monoclinic Zr₂ZnGa in P2₁/m by r2SCAN meta-GGA → resistivity times mean free path along worst axis 21.3 ×10⁻¹⁶ Ω m²
orthorhombic BaAg₂ZnSn in Imm2 by r2SCAN meta-GGA → elastic constant (C11) 87.8 GPa, elastic constant (C12) 22.8 GPa, elastic constant (C13) 46.3 GPa, elastic constant (C22) 88.9 GPa, elastic constant (C23) 46.1 GPa, elastic constant (C33) 76.5 GPa
triclinic ZnV₂O₂F₈ in P-1 by r2SCAN+rVV10 → hole mass (along [1−10]) 2.5 m_e, hole mass (at 23° from the normal to the ab plane) 11 m_e, hole mass (at 10° from [111]) 44 m_e
tetragonal CaIrAs in I4₁md by r2SCAN meta-GGA → elastic constant (C11) 147 GPa, elastic constant (C12) 55.8 GPa, elastic constant (C13) 102 GPa, elastic constant (C33) 197 GPa, elastic constant (C44) 30.8 GPa, elastic constant (C66) 26.0 GPa
Sr4N2S in Cmcm by r2SCAN meta-GGA → energy above hull 28 meV/atom, cohesive energy 3.98 eV/atom, density 4.20 g/cm³
BaSrMgAsP in Cmc21 by r2SCAN+rVV10 → mean electron effective mass 0.54 electron masses
Ni4SnSe8 in F-43m by r2SCAN meta-GGA → states at the Fermi level 0.48 per eV per atom
tetragonal Y₂RhAu in P4/mmm by r2SCAN meta-GGA → electrons per atom (filled shells, Y 4d) 2.1, band centre from the Fermi level (filled shells, Y 4d) -2.55 eV, electrons per atom (filled shells, Rh 4d) 8.4, band centre from the Fermi level (filled shells, Rh 4d) -2.44 eV, electrons per atom (filled shells, Au 5d) 9.6, band centre from the Fermi level (filled shells, Au 5d) -5.15 eV
SrLaCuRuO6 in Pc by r2SCAN+U → mean Bader charge (Sr) 1.63 e, mean Bader charge (La) 2.18 e, mean Bader charge (Cu) 1.27 e, mean Bader charge (Ru) 2.07 e, mean Bader charge (O) -1.19 e
orthorhombic SrY₃Se₄ in Cmmm by r2SCAN+rVV10 → formation energy -2.1 eV per atom
monoclinic Ag₂Au₂In in C2/m by r2SCAN meta-GGA → interband ε2 (3 eV) 5.5, interband ε2 (5 eV) 3.7
Sr2ScCrO6 in C2/m by r2SCAN+U → magnetisation 0.097 T